* Ca2YHfBi4 [P2/m]: r2SCAN+rVV10 states at Fermi level with spin-orbit coupling 0.25 per eV per atom
* BaAuInAl2 [I4mm]: r2SCAN meta-GGA states at Fermi level with spin-orbit coupling 0.39 per eV per atom
* Ti3IrTe6 [R-3]: r2SCAN meta-GGA states at Fermi level with spin-orbit coupling 0.51 per eV per atom
* CaHfSb2 [R-3m]: r2SCAN+rVV10 states at Fermi level with spin-orbit coupling 0.18 per eV per atom
* Ta3Au [P4/mmm]: r2SCAN meta-GGA states at Fermi level with spin-orbit coupling 0.83 per eV per atom
* Y2VIr4Ge3 [P-4m2]: r2SCAN meta-GGA states at Fermi level with spin-orbit coupling 0.57 per eV per atom
* Zr4GaC2Bi [P-6m2]: r2SCAN meta-GGA states at Fermi level with spin-orbit coupling 0.30 per eV per atom
* Th5PSe4 [I4/mmm]: r2SCAN+rVV10 states at Fermi level with spin-orbit coupling 0.63 per eV per atom
* GdZrSb [I4/mmm]: r2SCAN+rVV10 states at Fermi level with spin-orbit coupling 0.62 per eV per atom
* AgAuTe2 [C2/m]: r2SCAN+rVV10 states at Fermi level with spin-orbit coupling 0.37 per eV per atom
* Ba3In7Sn4 [C2/m]: r2SCAN meta-GGA states at Fermi level with spin-orbit coupling 0.37 per eV per atom
* La5Pb3S [P6_3/mcm]: r2SCAN meta-GGA states at Fermi level with spin-orbit coupling 0.49 per eV per atom
* Sc3Ni2RhSn3 [P-62m]: r2SCAN meta-GGA states at Fermi level with spin-orbit coupling 0.35 per eV per atom
* SrPd2AlSn [P4/nmm]: r2SCAN meta-GGA states at Fermi level with spin-orbit coupling 0.57 per eV per atom
* Zr6Tl2H [Fm-3m]: r2SCAN meta-GGA states at Fermi level with spin-orbit coupling 0.58 per eV per atom
* HfPdGa [P6_3/mmc]: r2SCAN meta-GGA states at Fermi level with spin-orbit coupling 0.42 per eV per atom
* FrAmPo2 [R-3m]: r2SCAN+rVV10 states at Fermi level with spin-orbit coupling 0.88 per eV per atom
* Sm3Bi7 [Immm]: r2SCAN+rVV10 states at Fermi level with spin-orbit coupling 0.46 per eV per atom
* CaIrPtGa2 [P4/nmm]: r2SCAN meta-GGA states at Fermi level with spin-orbit coupling 0.36 per eV per atom
* LiSrSnN [I4mm]: r2SCAN meta-GGA states at Fermi level with spin-orbit coupling 0.21 per eV per atom
* MgNb2Ir2 [P4/mbm]: r2SCAN meta-GGA states at Fermi level with spin-orbit coupling 0.60 per eV per atom, cohesive energy with spin-orbit coupling 5.90 eV/atom
* TiPd2Au3 [P2_1/m]: r2SCAN meta-GGA states at Fermi level with spin-orbit coupling 0.46 per eV per atom
* Cs4Au3Tl [Pmm2]: r2SCAN meta-GGA states at Fermi level with spin-orbit coupling 0.30 per eV per atom
* Ta6VMo [I4/mmm]: r2SCAN meta-GGA states at Fermi level with spin-orbit coupling 0.96 per eV per atom
* Co4Sb3As [Pmm2]: r2SCAN meta-GGA states at Fermi level with spin-orbit coupling 0.49 per eV per atom
* K3Pu2ZrS6 [C2/m]: r2SCAN+rVV10 states at Fermi level with spin-orbit coupling 0.39 per eV per atom
* Y4InSnC2 [P-6m2]: r2SCAN meta-GGA states at Fermi level with spin-orbit coupling 0.29 per eV per atom
* HfTi4In5 [P4/mmm]: r2SCAN meta-GGA states at Fermi level with spin-orbit coupling 0.50 per eV per atom
* Rh3SnTe5 [P2/m]: r2SCAN meta-GGA states at Fermi level with spin-orbit coupling 0.38 per eV per atom
* MgZrCoIr [F-43m]: r2SCAN meta-GGA states at Fermi level with spin-orbit coupling 0.40 per eV per atom, cohesive energy with spin-orbit coupling 5.08 eV/atom
* UCuP2 [I4/mmm]: r2SCAN meta-GGA states at Fermi level with spin-orbit coupling 0.69 per eV per atom
* LaIr2Al3 [Cmcm]: r2SCAN meta-GGA states at Fermi level with spin-orbit coupling 0.41 per eV per atom, cohesive energy with spin-orbit coupling 5.49 eV/atom